First-principles data

crystal & space group & case & method & remark & result \\
\hline
Cu$_{2}$HgTiSeTe$_{3}$ & Cm & - & PBEsol & - & electronic density of states near the Fermi level (within about 0.2 eV) 0.100 states/eV per atom \\
Ag2HgGeSOTe2 & P1 & +0.5% biaxial strain in the (001) plane & r2SCAN & doubtful: it relaxed to a cell whose proportions differ from the given one's by over 8% & strain energy E$_{s}$ 0.091 meV/atom; average in-plane stress (tensile positive) 0.173 GPa \\
In$_{2}$AlGaP$_{2}$As$_{2}$ & Ima2 & - & WC & doubtful: it includes the strain energy of another functional's geometry & enthalpy of formation -0.3 eV atom⁻¹ \\
Au$_{3}$Cu$_{4}$In$_{2}$ & C2/m & - & PBEsol & doubtful & average nearest-neighbor distance 2.676 Å; unit-cell edge length a 8.420 Å \\
In$_{2}$Al$_{4}$As$_{3}$P$_{3}$ & P3m1 & (0001) biaxial strain, ε = -1.5% & r2SCAN & - & calculated lowest direct band-gap energy E$_{dir}$ 1.519 eV \\
Sc5Co4Ga & P4/mmm & +2.4% uniaxial strain along [100] & TASK & - & electronic density of states near the Fermi level (within about 0.2 eV) 0.350 states/eV per atom; spin polarisation near the Fermi level 19.35 %; largest on-site spin moment 1.186 Bohr magnetons \\
InGa2Sb3N6 & Amm2 & - & PET-OMat-S (machine-learned potential) & - & enthalpy of formation 0.4 eV atom⁻¹ \\
La3Mg4Lu & P4/mmm & - & r2SCAN & - & enthalpy of formation -0.1 eV atom⁻¹ \\
CsMg$_{2}$Cd$_{2}$As$_{3}$ & Pmmm & - & DD-RSH-CAM & - & calculated lowest direct band-gap energy E$_{dir}$ 1.317 eV \\
AlPO4 & P21 & - & r2SCAN & - & min. NN distance for Al 1.723 Å \\
Pb$_{4}$ZnSe$_{4}$Te & Cm & lattice parameters set to Pb$_{4}$SnSe$_{4}$Te values & LAK & - & directionally averaged hole effective mass (harmonic mean) 0.434 m_e \\
Cu3AgPb2Te6 & P1 & +1.5% uniaxial strain along [001] & HSE06 & - & calculated E$_{gap}$ 0.0 eV \\
CdBH5 & C2/c & - & HSE06 & - & crystallographic density D$_{x}$ 2.903 g/cm³; average nearest-neighbor distance 1.402 Å; unit-cell edge length a 6.759 Å; length of lattice vector b 7.384 Å; cell length c 6.664 Å; lattice parameter β (conventional cell) 118.1 degrees \\
LaIrPdSb$_{2}$ & P4/nmm & ε_[001] = -4.5%, uniaxial & LDA & - & electronic density of states near the Fermi level (within about 0.2 eV) 0.456 states/eV per atom \\
Mn$_{3}$Ir & P6$_{3}$/mmc & at a pressure of 2 GPa & PBEsol & - & single-crystal elastic constant C33 659.4 GPa; single-crystal elastic constant C44 188.8 GPa; isotropic Poisson ratio (VRH) 0.266; speed of sound (longitudinal, polycrystalline) 6.676 km/s; S-wave velocity of the polycrystalline material 3.768 km/s; θ$_{D}$ from elastic constants 557.6 K \\
Ti$_{3}$Sn & Pm-3m & (001) biaxial strain, ε = +1.6% & PBEsol & - & V/N 17 Å³ per atom \\
Pt$_{4}$CuAl$_{3}$ & Pmmm & at a pressure of 1.5 GPa & HSE06 & - & electronic density of states near the Fermi level (within about 0.2 eV) 0.195 states/eV per atom \\
CaCdAs & C2/m & - & PBEsol & - & bulk modulus K 50 GPa \\
GaAlSe$_{3}$ & Cmc2$_{1}$ & - & PET-OMat-S+D3(BJ) (machine-learned potential) & - & V/N 23 Å³ per atom \\
CaTiN2O8 & C2/m & - & MACE-MPA-0 (machine-learned potential) & without LO-TO splitting & maximum zone-center phonon frequency (no LO-TO splitting) 1056 cm⁻¹ \\
SnGe$_{3}$Pb$_{6}$ & Imm2 & - & r2SCAN & - & enthalpy of formation 0.2 eV atom⁻¹ \\
CeGd$_{2}$In$_{3}$ & P4/mmm & - & PBEsol & - & lowest optical-branch frequency at the BZ center (negative for an imaginary mode) 58.44 cm⁻¹ \\
MnNi$_{2}$Bi$_{3}$S$_{6}$ & C2/m & - & LDA & - & electronic density of states near the Fermi level (within about 0.4 eV) 0.651 states/eV per atom; spin polarisation near the Fermi level -21.29 %; largest on-site spin moment 2.562 Bohr magnetons \\
zirconium germanate & Cm & lattice parameters set to TiGeO$_{4}$ values & LDA+U & - & calculated lowest direct band-gap energy E$_{dir}$ 3.922 eV \\